{"compound": "Cu₂VSeO₃", "space_group": "#8", "method": "rev-vdW-DF2", "formation energy per atom [eV/atom]": -1.22}
{"compound": "Zr4WGe3", "space_group": "I4/mcm", "method": "r2SCAN", "formation energy per atom [eV/atom]": -0.72}
{"compound": "titanium copper boride Ti₂Cu₆B", "space_group": "#225", "method": "r2SCAN", "formation energy per atom [eV/atom]": 0.13}
{"compound": "intermetallic Pb₃CdBi", "space_group": "#11", "method": "SevenNet-l3i5 (machine-learned potential)", "remark": "doubtful: it relaxed to a cell whose proportions differ from the given one's by over 8%", "formation energy per atom [eV/atom]": 0.02}
{"compound": "intermetallic Cu₈Ru", "space_group": "#139", "method": "r2SCAN", "formation energy per atom [eV/atom]": 0.13}
{"compound": "GeSSe", "space_group": "#3", "method": "r2SCAN+D3(BJ)", "formation energy per atom [eV/atom]": -0.34}
{"compound": "Ti3Ni5Al4", "space_group": "Pmm2", "method": "r2SCAN", "remark": "doubtful: it includes the strain energy of another functional's geometry", "formation energy per atom [eV/atom]": -0.45}
{"compound": "Lu2SbO2", "space_group": "I4/mmm", "method": "r2SCAN", "formation energy per atom [eV/atom]": -2.91}